B on Ni's site in amorphous Ni55W45, mean over sites | PBEsol on r2SCAN geometries (remark: not checked against measurements; a learned potential made the glass; some hops differ from the host atom's; only 2 sites gave a value; sites were chosen for an easy hop of the host's atom) | impurity–vacancy binding energy with a neighboring V_Ni (positive values mean attraction): 0.16 eV
In on Ni's site in amorphous Ni50Zr50, mean over sites | DFT (r2SCAN) (remark: not checked against measurements; a learned potential made the glass; only 1 site gave a value; sites were chosen for an easy hop of the host's atom) | impurity–vacancy binding energy with a neighboring V_Ni (positive values mean attraction): 0.22 eV | E_m (hop into adjacent Ni vacancy): 0.33 eV